Computed values

Experiment gives Zr (P63/mmc) a density of 6.45 g/cm³ (hcp) and a cohesive energy of 145.5 kcal/mol (α, A3, heat of sublimation at 298 K). Within r²SCAN, hcp zirconium is found to have a D_calc of 6.45 g/cm3, a cohesive energy Ec of 5.68 eV per atom and an electronic DOS g(EF) of 0.764 per eV per atom. Within GGA-PBEsol, In2GeTe [P-4m2, No. 115] is found to have a D_calc of 5.54 g/cm3, a signed distance to the hull of all other phases (positive above) of 55 meV/atom and an electronic DOS g(EF) of 0.00 per eV per atom. MgZnF4 [Cmcm] was studied in r²SCAN, where its D_calc equals 3.60 g/cm3, its signed distance to the hull of all other phases (positive above) equals 122 meV/atom and its cohesive energy Ec equals 4.21 eV per atom. Within r2SCAN+U, CoGeTeO6 [P4_2nm, No. 102] is found to have a D_calc of 6.31 g/cm3 and a signed distance to the hull of all other phases (positive above) of 10 meV/atom. Experiment gives Ag2In2SiS6 (Cc) a density of 4.443 g/cm³ (monoclinic, X-ray density). Within r2SCAN+rVV10, Ag2In2SiS6 [Cc] is found to have a D_calc of 4.46 g/cm3, a signed distance to the hull of all other phases (positive above) of -15 meV/atom and a cohesive energy Ec of 3.79 eV per atom. BaLaBeO3F [C2/m, No. 12] was studied in r2SCAN+rVV10, where its D_calc equals 5.97 g/cm3 and its cohesive energy Ec equals 6.15 eV per atom. In experiments on GeAs (tetragonal high-pressure phase (distorted NaCl), quenched, I4mm), the density is 6.1 g/cm³ (X-ray density). GeAs [P63/m] was studied in r²SCAN, where its D_calc equals 3.20 g/cm3, its signed distance to the hull of all other phases (positive above) equals 20 meV/atom and its cohesive energy Ec equals 3.42 eV per atom. Within r²SCAN, Fe3GaB [C2/m] is found to have a D_calc of 7.47 g/cm3, a signed distance to the hull of all other phases (positive above) of 84 meV/atom, a cohesive energy Ec of 4.71 eV per atom and an electronic DOS g(EF) of 0.37 per eV per atom. Within r2SCAN+U+rVV10, cesium dititanate (Cs2Ti2O5) [C2/m, No. 12] is found to have a D_calc of 4.61 g/cm3 and a signed distance to the hull of all other phases (positive above) of -11 meV/atom. Within r²SCAN, Bi2MgO6 [P321] is found to have a D_calc of 8.07 g/cm3, a signed distance to the hull of all other phases (positive above) of 52 meV/atom and a cohesive energy Ec of 3.94 eV per atom. MgTh2N3 [Immm, No. 71] was studied in r²SCAN, where its D_calc equals 9.68 g/cm3, its signed distance to the hull of all other phases (positive above) equals 41 meV/atom, its cohesive energy Ec equals 6.18 eV per atom and its electronic DOS g(EF) equals 0.22 per eV per atom. AcVO4 [I41/a] was studied in r²SCAN, where its D_calc equals 6.55 g/cm3, its signed distance to the hull of all other phases (positive above) equals 27 meV/atom and its cohesive energy Ec equals 6.53 eV per atom. SrGeF6 [P-1] (no spin) was studied in r²SCAN, where its D_calc equals 4.44 g/cm3. GdBi18Sb5Se36 [Pm] was studied in r2SCAN+rVV10, where its D_calc equals 6.99 g/cm3 and its signed distance to the hull of all other phases (positive above) equals 26 meV/atom. Within r²SCAN, La4Ni3Au [Pmm2, No. 25] is found to have a D_calc of 8.02 g/cm3, a signed distance to the hull of all other phases (positive above) of 22 meV/atom, a cohesive energy Ec of 4.54 eV per atom and an electronic DOS g(EF) of 0.80 per eV per atom. MoPd2 [P2/m, No. 10] was studied in r²SCAN, where its D_calc equals 11.42 g/cm3, its signed distance to the hull of all other phases (positive above) equals 55 meV/atom, its cohesive energy Ec equals 4.63 eV per atom and its electronic DOS g(EF) equals 0.74 per eV per atom. Within r²SCAN, Ni2GaAl [Fm-3m] is found to have a D_calc of 7.54 g/cm3, a signed distance to the hull of all other phases (positive above) of 22 meV/atom, a cohesive energy Ec of 4.44 eV per atom and an electronic DOS g(EF) of 0.40 per eV per atom. Within r²SCAN, Ta2IrAl3 [P6_3/mmc, No. 194] is found to have a D_calc of 11.53 g/cm3, a signed distance to the hull of all other phases (positive above) of -60 meV/atom, a cohesive energy Ec of 6.29 eV per atom and an electronic DOS g(EF) of 0.51 per eV per atom. Within r²SCAN, LiAgBeSiS4 [I-4, No. 82] is found to have a D_calc of 3.14 g/cm3, a signed distance to the hull of all other phases (positive above) of 1 meV/atom and a cohesive energy Ec of 4.03 eV per atom. K11Pt4(HSO3)4(SO3)4Br2Cl7 [P1] was studied in r²SCAN, where its D_calc equals 3.26 g/cm3, its signed distance to the hull of all other phases (positive above) equals 76 meV/atom and its cohesive energy Ec equals 3.92 eV per atom. TaFeCo [Imma, No. 74] was studied in r²SCAN, where its D_calc equals 12.53 g/cm3, its signed distance to the hull of all other phases (positive above) equals 87 meV/atom, its cohesive energy Ec equals 5.87 eV per atom and its electronic DOS g(EF) equals 1.13 per eV per atom. Within r2SCAN+rVV10, K5In4Br9 [I4/mmm] is found to have a D_calc of 3.63 g/cm3, a signed distance to the hull of all other phases (positive above) of 30 meV/atom and a cohesive energy Ec of 2.98 eV per atom. NaPt2Al [Cmcm, No. 63] was studied in r2SCAN+rVV10, where its D_calc equals 11.05 g/cm3, its signed distance to the hull of all other phases (positive above) equals 187 meV/atom, its cohesive energy Ec equals 4.82 eV per atom and its electronic DOS g(EF) equals 0.29 per eV per atom. Within GGA-PBEsol, Bi2Zr5O13 [P2_1/c, No. 14] is found to have a D_calc of 6.96 g/cm3 and a signed distance to the hull of all other phases (positive above) of 35 meV/atom. Within DFT-LDA, ZrZn3Al2 [P4/mmm, No. 123] is found to have a D_calc of 6.22 g/cm3, a signed distance to the hull of all other phases (positive above) of 37 meV/atom and an electronic DOS g(EF) of 0.28 per eV per atom. Tm3AsSe2 [Immm, No. 71] was studied in r²SCAN, where its D_calc equals 8.97 g/cm3, its signed distance to the hull of all other phases (positive above) equals -2 meV/atom and its electronic DOS g(EF) equals 0.36 per eV per atom. Within r²SCAN, NaSrPaZrO6 [P-1] is found to have a D_calc of 6.13 g/cm3, a signed distance to the hull of all other phases (positive above) of 48 meV/atom and a cohesive energy Ec of 6.63 eV per atom. Mg9Mo3O16 [P2] was studied in r2SCAN+U, where its D_calc equals 4.06 g/cm3 and its signed distance to the hull of all other phases (positive above) equals 54 meV/atom. Within r²SCAN, Li3Sr2SbO6 [Fddd, No. 70] is found to have a D_calc of 4.59 g/cm3, a signed distance to the hull of all other phases (positive above) of 106 meV/atom and a cohesive energy Ec of 4.61 eV per atom. Within r²SCAN, Hf7Al2C5 [R-3m, No. 166] is found to have a D_calc of 10.88 g/cm3, a signed distance to the hull of all other phases (positive above) of 2 meV/atom, a cohesive energy Ec of 7.34 eV per atom and an electronic DOS g(EF) of 0.18 per eV per atom. Within r²SCAN, La4Cu2WO8Se2 [Ccce, No. 68] is found to have a D_calc of 6.83 g/cm3, a signed distance to the hull of all other phases (positive above) of 9 meV/atom and a cohesive energy Ec of 6.26 eV per atom. Within r2SCAN+rVV10, LaAcN2 [Pna2_1, No. 33] is found to have a D_calc of 7.07 g/cm3, a signed distance to the hull of all other phases (positive above) of 44 meV/atom and a cohesive energy Ec of 5.84 eV per atom.